Calculated properties

* Ru-substituting Al at the [001] symmetric tilt Σ5 (310) grain boundary in CsCl-type RuAl, antisite areal density 1/0.84 nm⁻²: r²SCAN (remark: not checked against measurements) Rice-Wang change in cleavage energy per antisite atom, negative when the antisite atom embrittles, with the atom at its minimum-energy site on either fracture surface -1.20 eV, change in the work of separation per unit area, antisite atom at its most stable site on either fracture surface -0.23 J/m2, free-surface segregation energy of an antisite atom from a substitutional site in bulk RuAl to its most stable site on either fracture surface (negative if bound) -2.30 eV
* Al_Ni at the Σ3 (112)[1-10] STGB in CsCl-type NiAl, antisite areal density 1/0.80 nm⁻²: r²SCAN (remark: not checked against measurements) Rice-Wang change in cleavage energy per antisite atom, negative when the antisite atom embrittles, with the atom at its minimum-energy site on either fracture surface -1.27 eV, change in the work of separation per unit area, antisite atom at its most stable site on either fracture surface -0.25 J/m2, free-surface segregation energy of an antisite atom from a substitutional site in bulk NiAl to its most stable site on either fracture surface (negative if bound) -1.77 eV